First-principles data

At the r2SCAN meta-GGA level, W2S3Se in P-3m1, no. 164 (P-3m1 ordering, 5% unlike pairs) (remark: doubtful: it includes the strain energy of another functional's geometry) shows a total energy with respect to the P-3m1 configuration with 20% unlike-atom pairs of 0.031 meV/atom.